DFT results

compound	system	method	remark	work function after adsorption [eV]
pristine Cu(111)	intact adsorbed MoCl5, surface coverage 1.14 nm⁻²	r2SCAN on r2SCAN+rVV10 geometries	-	5.93
pristine Ru(0001)	reacted RuCpEt(CO)2 (split into C8H10ORu (on Ru) and CO (on Ru)), surface coverage 0.99 nm⁻²	r2SCAN on r2SCAN+rVV10 geometries	other products may be lower	4.18
pristine Ir(111)	intact adsorbed iPrOH, surface coverage 0.98 nm⁻²	r2SCAN on r2SCAN+rVV10 geometries	-	4.50
clean RuAl(110) slab	intact adsorbed NF3, surface coverage 1.00 nm⁻²	r2SCAN on r2SCAN+rVV10 geometries	at best metastable, as a reacted form is lower	4.96
clean NiAl(110) slab	intact adsorbed iPrOH, surface coverage 1.08 nm⁻²	r2SCAN on r2SCAN+rVV10 geometries	-	3.61
bare Mo(110)	intact adsorbed HfCp2Me2, coverage 0.89 per nm²	r2SCAN on r2SCAN+rVV10 geometries	partly dissociated, with a bond stretched by over 18%; at best metastable, as a reacted form is lower	3.22
bare C54-phase TiSi2(001)	reacted Ta(NMe2)5 (split into C8H24N4Ta (on Si and Ti) and C2H6N (on Ti)), surface coverage 0.64 nm⁻²	r2SCAN on r2SCAN+rVV10 geometries	the thin slab distorts; the surface is metastable, as it has a lower form; other products may be lower	3.09
clean TiN(100) slab	intact adsorbed acetone, surface coverage 0.86 nm⁻²	r2SCAN on r2SCAN+rVV10 geometries	-	3.29
pristine W(110)	reacted HCl (split into Cl (on W) and H (on W)), surface coverage 0.88 nm⁻²	r2SCAN on r2SCAN+rVV10 geometries	other products may be lower	4.74
pristine Rh(111)	intact adsorbed HCOOH, surface coverage 1.01 nm⁻²	r2SCAN on r2SCAN+rVV10 geometries	at best metastable, as a reacted form is lower	4.50
bare (010) surface of NiSi (space group Pnma, b < a and b < c)	intact adsorbed WOCl4, surface coverage 0.89 nm⁻²	r2SCAN on r2SCAN+rVV10 geometries	the thin slab distorts; the surface is metastable, as it has a lower form; at best metastable, as a reacted form is lower	5.37
bare Co(0001)	intact adsorbed O2, coverage 1.19 per nm²	r2SCAN on r2SCAN+rVV10 geometries	at best metastable, as a reacted form is lower	5.38